crystal; space group; system; theory; volume per atom [Å³ per atom]
Ba2AgLiTe2F2; P-4m2; -; LDA; 23.0
Ni7Ta; C2/m; ferromagnetic order; r²SCAN; 11.3
CrZr2TiN4; R3m; -; PET-OMat-S (machine-learned potential); 10.6
Mn2Co3PtNi2; Pmm2; -; r²SCAN; 12.2
CoTaBaO6; P312; ↑↑ spin arrangement; N12; 14.3
MgCaSrPAs; Cmc2_1; (100) plane strained biaxially by +3.6%; PBEsol; 26.7
Ca4N2Se; Cmcm; 10 GPa; SevenNet-0 (machine-learned potential); 17.6
InPd3; Pm-3m; (110) plane strained biaxially by +3.6%; rSCAN; 16.7
Ti2Ca2O5; P4/mmm; -; r²SCAN; 12.1
HfZr2GeO8; I4/mmm; -; MACE-MPA-0 (machine-learned potential); 10.8
Zn2HgPbTe4; P3m1; -; LDA; 32.0
3R-CuYO2; -; (10-10) plane strained biaxially by +1.2%; HSE06; 15.5